trigonal MoSTe (P3m1), isolated sheet, thickness 1 layer | LDA (remark: doubtful) | valence band maximum below the vacuum level: 6.15 eV
monoclinic AlGaInAs3(010) surface (Cm), 6.2 Å slab | GGA-PBEsol | valence band maximum below the vacuum level: 5.12 eV
rhombohedral yttrium(III) oxide(0001) surface (R-3c), 5.0 Å slab | GGA-PBEsol | valence band maximum below the vacuum level: 3.40 eV
monoclinic ZnMg2Cl6 (C2/m), isolated sheet, thickness 1 layer | PBE+D3(BJ) | valence band maximum below the vacuum level: 8.04 eV
Mg4I3Br5, S on the I site (SI) (site 2 of 3) in a sheet, dopant: S, 16.7% | HSE06@PBE | valence band maximum below the vacuum level: 6.99 eV
tetragonal strontium lanthanum gallate(100) surface (I4mm), 5.8 Å slab | GGA-PBEsol | valence band maximum below the vacuum level: 4.30 eV
rhombohedral Al3GaPAs3(11-20) surface (R3m), 8.0 Å slab | GGA-PBE | valence band maximum below the vacuum level: 5.34 eV
Ga2TeSe, neutral Se vacancy (VSe) in a sheet, supercell size: 36 atoms | GGA-PBE (remark: doubtful) | valence band maximum below the vacuum level: 4.87 eV